Simulation summary

Zr2RuGa3 (space group P63/mmc), neutral Ru-on-Zr antisite, 36-atom cell, from the pure elements; GGA-PBEsol; formation enthalpy 0.7 eV
YScZn6 (space group P4/mmm), neutral V_Zn (next to 2 Sc, 4 Y and 8 Zn), 32-atom cell, from the pure elements; BLYP (remark: doubtful: it includes the strain energy of another functional's geometry); formation enthalpy 1.5 eV
In2Ga4AlSb7 (space group Imm2), neutral In_Sb (next to 1 Al and 3 Ga), 28-atom cell, from the pure elements; SevenNet-l3i5 (machine-learned potential); formation enthalpy 0.7 eV
Fe5Co3B8 (space group Pm), neutral V_Fe (site 3 of 5), 32-atom cell, from the pure elements; MACE-MPA-0 (machine-learned potential); formation enthalpy 1.7 eV
YInZnS3 (space group Cmcm), neutral Y_Zn, 36-atom cell, from the pure elements; GGA-PBEsol (remark: doubtful: the cell's symmetry or starting geometry may have kept it from a lower structure); formation enthalpy -1.0 eV
TiMo3S7Se (space group Pm), neutral S vacancy (site 7 of 7), 24-atom cell, from the pure elements; r2SCAN+D3(BJ); formation enthalpy 3.5 eV
TiNbW2Al12 (space group Pmmm), neutral Ti_Al (site 4 of 6), 32-atom cell, from the pure elements; mBEEF (remark: doubtful: it includes the strain energy of another functional's geometry); formation enthalpy 0.4 eV
RbKI2O6 (space group Pm), neutral H_i, 30-atom cell, from the pure elements; r2SCAN+D3(BJ)-ATM; formation enthalpy 2.4 eV
Hf12ZrAl3 (space group P4/mmm), neutral V_Hf (site 4 of 5), 32-atom cell, from the pure elements; PET-MAD-S 1.6 (machine-learned potential); formation enthalpy 2.2 eV
La2CuAl3 (space group P63/mmc), neutral V_Al, 36-atom cell, from the pure elements; PET-OMAD-S (machine-learned potential); formation enthalpy 1.3 eV
MnS2O6F2 (space group P-3), neutral F vacancy, 33-atom cell, from the pure elements; optPBE-vdW (remark: doubtful: it includes the strain energy of another functional's geometry); formation enthalpy 2.9 eV
Ge2STe (space group R3m), neutral Ge interstitial, 28-atom cell, from the pure elements; vdW-DF2 (remark: doubtful: it includes the strain energy of another functional's geometry); formation enthalpy 4.5 eV